The step running along the [11̄0] direction on the (110) facet of AlNi (#221) (single-height step on vicinal (2 2 1̄) with 5.7 Å wide terraces, no reconstruction, PBEsol lowest-energy edge at midpoint chemical potentials, minimum coordination number 7 at Al, 0.5 extra Al atoms per repeat unit with respect to the bulk and terraces) was studied in DFT (PBEsol) (remark: the same calculation in r2SCAN+rVV10 missed its lab check), where its formation energy per step period at the center of the chemical potential range bounded by the pure elements equals 501 meV, its step energy per unit length at chemical potentials midway between the pure-element limits equals 123.8 meV/Å, its ledge energy per edge period in equilibrium with a pure nickel reservoir equals 841 meV and its ledge energy per edge period in equilibrium with a pure aluminum reservoir equals 161 meV. The band of the rock of CH2 bonded to C and Si (the lower in wavenumber of 2 such; one mode per cell) at the reacting site after the step O-H* + Si(nPr)(OMe)3 → O-Si(nPr)(OMe)2* + MeOH on Q³ α-cristobalite SiO₂(101) surface (4.9 SiOH nm⁻²) (in-plane cell area of 1.6 nm²) was studied in rev-vdW-DF2 (remark: not checked against measurements; the product may have lower forms), where its per-cell infrared absorption intensity for light polarized normal to the surface equals 0.2 km/mol. The etch step *Cu + *Br → CuBr(g) (the Cu is an adatom, and takes Br from the terrace) on Cu(100) whose terrace holds 1.0 Br atoms per nm² (surface area of 1.01 nm² per cell) was studied in r²SCAN+rVV10, where its QTAIM charge of the reacting Br atom in the transition state equals -0.50 e. cyclo[CH₂CHCHCHCHCH] adsorbate on the Al-terminated (110) surface of Al₃Ti was studied in optB88-vdW//rev-vdW-DF2 (remark: the same calculation in rev-vdW-DF2 missed its lab check), where its ΔE_form (ref. CH₄(g) and H₂(g)) equals 5.93 eV. SiClCH₃* → SiCH₃* + Cl* on Mo(110) was studied in optB88-vdW//rev-vdW-DF2 (remark: not checked against measurements), where its ΔEr (each adsorbed species calculated separately) equals -1.63 eV. An O atom (bonded to 2 Ga and 1 Zn; 3.84 Å from the defect) at interstitial H (charge -1; as a hydroxyl; nearest metals Ga at 2.4 Å, In at 2.7 Å, In at 2.8 Å, Ga at 3.1 Å and Zn at 3.4 Å) in non-crystalline In–Ga–Zn oxide with [In]:[Ga]:[Zn] = 1:3:2 was studied in DFT (r2SCAN) (remark: not checked against measurements; a learned potential made the glass; metals trap two of the electrons, and in HSE06 such forms are almost never as stable as charge +1; without the cell's charged background, about 0.2 eV higher per unit of positive charge; with the core hole its sign may differ), where its initial-state chemical shift of the O 1s binding energy from its mean in the defect-free film equals 0.11 eV and its initial-state chemical shift of the O 1s XPS binding energy from the same atom's defect-free value equals 0.03 eV. the Σ17 (530)[001] symmetric tilt grain boundary in fcc Au was studied in DFT (r2SCAN) (remark: not checked against measurements), where its work of separation, W_sep equals 1.82 J m-2. orthorhombic Pca2₁ ZrO₂ ((101) layer biaxially strained by -1%) was studied in HSE06 on r²SCAN+rVV10 geometries (remark: not checked against measurements), where its computed band-gap energy equals 5.51 eV. the gas-phase dissociation GaMe2(StBu)⁻ → GaMe2 + StBu⁻ was studied in ωB97M-V//ωB97X-D3(BJ) (remark: not checked against measurements), where its ΔE of dissociation at 0 K equals 1.73 eV. Within DD-PBE0, oxygen vacancy, low-density amorphous InGaZnO₄, 5.53 g/cc (number of atoms: 168, sample index: 4, Fermi level: CBM, reference: ½O₂) (remark: a learned potential made the glass; not checked against measurements; corrected for the glass's own relaxation) is found to have a minimum formation energy among the sites for charge +2 of 3.66 eV. Within B3LYP-D4/C-PCM with 12 explicit outer waters, [Zn(H₂PO₄)₂(H₂O)₃] in water (trigonal bipyramidal, singlet, ligand bound by 2 phosphoryl O, protonated at phosphoryl O ×4; ligand, in any protonation state: phosphate) is found to have an average Zn–O bond distance for coordinated phosphoryl groups of 2.005 Å, a mean zinc–oxygen distance for inner-sphere water ligands of 2.115 Å, a total number of HBs donated to the outer solvating waters of 7 and a nHB accepted from outer-shell waters of 7. Within B2GP-PLYP-D3(BJ)//ωB97X-D3(BJ), the gas-phase dissociative ionization e⁻ + GeHMe3 → GeHMe2 + CH3⁺ + 2 e⁻ (remark: not checked against measurements) is found to have a thermodynamic energy threshold E_thr at 0 K of 13.13 eV. Within r²SCAN+rVV10, ZrO₂ in the polar orthorhombic Pca2_1 structure with La replacing 6.25% and Ge replacing 3.12% of the cations, charge-balanced by vacancies on 1.56% of the O sites (stress-free, single Zr₂₉La₂GeO₆₃ special quasirandom structure, collective polarization reversal through the nonpolar tetragonal intermediate) (remark: not checked against measurements; probably an upper bound) is found to have a ferroelectric switching barrier of 25.5 meV per formula unit. Th segregated at the Σ5 (210)[001] symmetric tilt grain boundary in fcc Ir (Ir-site substitution at the loosest site, GB area per solute 0.83 nm²) was studied in DFT (r2SCAN) (remark: this method missed its lab check), where its E_seg vs. substitutional solute in bulk Ir (E_seg < 0: segregation favored) equals -3.05 eV. Within r²SCAN+rVV10, a restructured bare (010)-oriented beta-Ga₂O₃ surface after exchanging 5.1 × 10¹⁴ O atoms/cm² for 2 Cl apiece (surface area of 1.37 nm² per cell) (remark: a rebuilt layer, which a real surface needn't reach; from a provisional projection) is found to have a mean ICOHP for Cl-Ga pairs where the added Cl binds to 1 Ga of -7.08 eV and a mean BO(Cl–Ga) by ICOBI, added Cl bonded to 1 Ga of 0.90. An interstitial F atom in AlTi (#123) (p(F₂) = 1 bar, compound formation neglected) was studied in DFT (r2SCAN) (remark: not checked against measurements; run without spin, though r2SCAN would give the crystal moments; beyond the dilute limit, so only a formal value), where its log10 of the fluorine solubility (atoms per host atom) at 100 °C equals 23.2, its log10 of the fluorine solubility (atoms per host atom) at 400 °C equals 10.9 and its log10 of the fluorine solubility (atoms per host atom) at 800 °C equals 5.3.